Simulation summary

| compound | case | functional | remark | result |
|---|---|---|---|---|
| bare Cu(111) | reaction Ru(EtCp)2 → C14H17Ru* + H* (by C-H scission; Ru(EtCp)2 = bis(ethylcyclopentadienyl)ruthenium) at a full inhibitor layer of 1-hexene (bound by BuCHCH2 → C6H11* + ½ H2; 2.7 per nm²), less one molecule per cell,, 1.48 nm² cell, gas at 10 Pa | transition-state theory on rev-vdW-DF2//r2SCAN+rVV10 | not checked against measurements; an unconfirmed saddle; with estimated vibrations | Arrhenius activation energy of the surface reaction starting from the adsorbed state at 250 °C 1.17 eV; log10 of the first-order rate constant for reaction of the adsorbed species, in s⁻¹, at 250 °C 2.6; log10 of the back-reaction rate constant in s⁻¹ at 250 °C 5.1; lg of the reactive collision probability at the surface at 250 °C -6.7 |
| W (110), bare | reaction Hf(NMe2)4 → C8H23HfN4* + H* (by C-H scission; Hf(NMe2)4 = tetrakis(dimethylamido)hafnium) at a full inhibitor layer of butylsilane (bound by SiH3(nBu) → SiC4H11* + ½ H2; 4.7 per nm²), 1.48 nm² cell | r2SCAN+rVV10 | not checked against measurements; a product has no bond to the surface, and might desorb | ΔE, separated reactants → adsorbed products 1.12 eV |
| TiN (100), bare | reaction 2 C2H5S* → C4H10S* + S* at a full inhibitor layer of ethanethiol (bound by EtSH → C2H5S* + ½ H2; 5.0 per nm²), 1.78 nm² cell | transition-state theory on optB88-vdW//r2SCAN+rVV10 | r2SCAN+rVV10 missed its lab check on layers' densities and losses; other bonds change too; the products may lie far above their lowest places; with estimated vibrations | log10 of the back-reaction rate constant in s⁻¹ at 250 °C 1.3 |
| aminated m-HfO₂(001) with 3.8 bridging NH₂/nm² and 3.8 bridging OH/nm² | reaction N-H* + Ru(tmm)(CO)3 → N-Ru(CO)3(tmm·H)* (Ru(tmm)(CO)3 = tricarbonyl(trimethylenemethane)ruthenium), 1.06 nm² cell | optB88-vdW//r2SCAN+rVV10 | r2SCAN+rVV10 missed its lab check on barriers; the slab has a lower form | energy of the transition state with respect to the separated reactants 0.89 eV |